DFT results

SiO2/Si(001) (model 2), Si atom (bonded to 1 O at 1.61 Å, 1 H at 1.67 Å and 2 Si at 2.36 to 2.46 Å; bonded to the added H; 0.1 Å into the Si from the interface) at interstitial H (charge +1; 0.2 Å into the Si from the interface) in a stack by PBEsol ΔSCF on HSE06 geometries (remark: atoms' shifts narrowly missed their lab check; one small model of the interface; includes a wider rearrangement of the stack; atoms move off their sites; the frozen core made Si's shifts 12% too large in test molecules) → core-level Si 2p binding-energy shift (relative to the mean line inside the Si without the defect) 2.10 eV, initial-state part of the Si 2p shift (relative to the mean line inside the Si without the defect) 1.88 eV, final-state (screening) part of the Si 2p shift (relative to the mean line inside the Si without the defect) 0.22 eV